First-principles data

At the optB88-vdW//rev-vdW-DF2 level, atomic N coadsorbed with 13.9 preadsorbed F atoms per nm² on Rh(111) (1.01 nm² surface supercell) (remark: the same calculation in rev-vdW-DF2 missed its lab check on clean surfaces) shows a ΔE_form (ref. NH₃(g) and H₂(g)) of 2.12 eV and an adsorption energy relative to that on the clean surface (positive = destabilized) of 1.76 eV. According to rev-vdW-DF2, the reaction CH2CHCHCH2O* → CH2CHCHCH2* + O* on Ru(10-11) has a d_TS(C-O), breaking bond of 1.93 Å, an abs(ν_imag) at the TS, rigid slab of 479 cm-1, a net QTAIM charge on the adsorbate in the transition state of -0.99 e and a ZPE(TS) − ZPE(reactant state) of -0.07 eV.